With r2SCAN, we obtain for zb-manganese monoarsenide a maximum local moment m_max of 3.93 μ_B, a Js of 1.00 T, a spin polarization ratio at the Fermi energy (absolute value) of 100 % and a lowest energy among non-FM spin configurations, referenced to FM of 65 meV per magnetic atom. Experimentally, MnAs (P63/mmc) has an ordered moment of 2.7 μB (powder, for Mn, 293 K, form factor extrapolated to H = 0, neutron diffraction) and a saturation magnetisation of 0.842 T (298 K).

Calculations on MnFeO2 in Cc with r2SCAN yield a maximum local moment m_max of 3.82 μ_B and a Js of 0.24 T.